First-principles data

With transition-state theory on HSE06-D3(BJ)//r2SCAN+rVV10 with a ωB97M-V cluster correction, we obtain for the etch step (*O)SiF3 + CH2F2(g) → *OCH2F + SiF4(g) (CH2F2 breaking the last Si-O back bond; once the site has reacted with 2 HF) on α-cristobalite SiO2(101) surface with 4.9 single silanols/nm² (1.63 nm² cell) (remark: r2SCAN+rVV10 missed its lab check on barriers) a log₁₀ of the barrier-crossing rate (s⁻¹ per free site) from the gas phase at 25 °C and 1 Torr of -37.5, a log₁₀ of the barrier-crossing rate (s⁻¹ per free site) from the gas phase at 250 °C and 1 Torr of -21.5, a log₁₀ of the barrier-crossing rate (s⁻¹ per free site) from the gas phase at 600 °C and 1 Torr of -12.7, a log₁₀[k(25 °C)/s⁻¹] for reaction from the adsorbed complex of -31.7, a log₁₀[k(250 °C)/s⁻¹] for reaction from the adsorbed complex of -13.8 and a log₁₀[k(600 °C)/s⁻¹] for reaction from the adsorbed complex of -4.2.

Calculations on the etch step (*Si)2SiF2 + HCl(g) → (*Si)SiClF2 + *SiH (HCl breaking the Si-Si back bond; once the site has reacted with 1 HF) on Si(111), with one H on each top Si atom (1.15 nm² cell) with transition-state theory on HSE06-D3(BJ)//r2SCAN+rVV10 (remark: r2SCAN+rVV10 missed its lab check on barriers) yield a log10 r (r in s⁻¹ per free site) from the gas phase at 1 Torr, 25 °C of -19.4, a log10 r (r in s⁻¹ per free site) from the gas phase at 1 Torr, 250 °C of -9.9, a log10 r (r in s⁻¹ per free site) from the gas phase at 1 Torr, 600 °C of -4.8, a log10 of the rate coefficient in s⁻¹ for crossing the activation barrier from the adsorbed state, 25 °C of -13.5 and a log10 of the rate coefficient in s⁻¹ for crossing the activation barrier from the adsorbed state, 250 °C of -2.8.

With transition-state theory on rev-vdW-DF2//r2SCAN+rVV10, we obtain for the etch step H2O2(g) → H2O (near the surface, with no covalent bond to it) + O (on its neighbour Si and a further Si), with the surface's Si-Si parted (the first reaction of H2O2 near the Ge-Si back bond of (*Si)2(*SiH)GeH) on Si0.5Ge0.5(100)(2×1) with one H per dimer atom (at a site where one Si atom starts bonded to Si at 2.35, Ge at 2.38, Ge at 2.40, Ge at 2.41 Å, 1.22 nm² cell) (remark: r2SCAN+rVV10 missed its lab check on barriers; another bond may react more easily; one random arrangement of the alloy) a log10 r (r in s⁻¹ per free site) from the gas phase at 1 Torr, 25 °C of -0.9, a log10 r (r in s⁻¹ per free site) from the gas phase at 1 Torr, 250 °C of 0.5, a log10 r (r in s⁻¹ per free site) from the gas phase at 1 Torr, 600 °C of 1.5, a log10 of the rate coefficient in s⁻¹ for crossing the activation barrier from the adsorbed state, 25 °C of 4.9, a log10 of the rate coefficient in s⁻¹ for crossing the activation barrier from the adsorbed state, 250 °C of 7.9 and a log10 of the rate coefficient in s⁻¹ for crossing the activation barrier from the adsorbed state, 600 °C of 9.5.